First-principles data

* NbWGeSi$_{3}$ (No. 6), substitutional antimony on the silicon site (SbSi) (next to 4 Ge, 3 Nb, 1 Si and 2 W), 1 in 12: GGA-PBEsol average DOS within approximately ±0.4 eV of the Fermi level 0.272 states/eV per atom